Computed values

r2SCAN meta-GGA gives a (213)-oriented surface of AlZn₂PN₄ [I4̄, #82] (remark: may be polar) a γ_surf of 2.72 J/m^2.
r2SCAN meta-GGA gives a (011̄1)-oriented surface of WTl₂O₄ [P3̄m1, #164] (remark: perhaps lowered by a distortion) a γ_surf of 0.13 J/m^2.
r2SCAN meta-GGA gives a (001)-oriented surface of Ga₂Ir₂NiGe₂ [P4/mmm, #123] (no spin) a γ_surf of 0.42 J/m^2.
r2SCAN+rVV10 gives a (110)-oriented surface of Cu₃PTe₄ [I4̄2m, #121] a γ_surf of 0.47 J/m^2.
r2SCAN meta-GGA gives a (112̄2)-oriented surface of η-Zn₂Mg [P6₃/mmc, #194] a γ_surf of 1.00 J/m^2.
r2SCAN+rVV10 predicts that a (201̄)-oriented surface of InZnAsTe [Cc, #9] has a γ_surf of 0.58 J/m^2.
r2SCAN meta-GGA predicts that the (111) surface of Co3Si [Fm-3m] has a γ_surf of 2.45 J/m^2.
r2SCAN meta-GGA predicts that a (0001)-oriented surface of Y₂Nd₃Ge₃ [P6₃/mcm, #193] has a γ_surf of 1.03 J/m^2.
r2SCAN+rVV10 predicts that a (101̄0)-oriented surface of BiMgLi₇ [P3m1, #156] has a γ_surf of 0.61 J/m^2.
r2SCAN meta-GGA gives a (100)-oriented surface of Ga₉Ge₂BiAs₆ [C2, #5] a γ_surf of 0.53 J/m^2.
r2SCAN meta-GGA predicts that a (110)-oriented surface of A15 PtV₃ has a γ_surf of 2.79 J/m^2.
r2SCAN meta-GGA predicts that a (0001)-oriented surface of Ta₄In₃BaO₁₂ [R3̄m, #166] has a γ_surf of 0.85 J/m^2.